r2SCAN predicts that tetragonal Fe4PdAl5 (P4/mmm) has a relative change in magnetic moment per unit volumetric strain, (dM/M)/(dV/V) of 2.24 and an inverse volume compressibility of 121 GPa.